Simulation summary

Task: estimate the revPBE result for Sn2SiGeO8 (space group Immm, no. 71) (remark: doubtful: it includes the strain energy of another functional's geometry).
Answer: energy of mixing from SnGeO4 and SnSiO4 in the Cmmm structure 3.248 meV/atom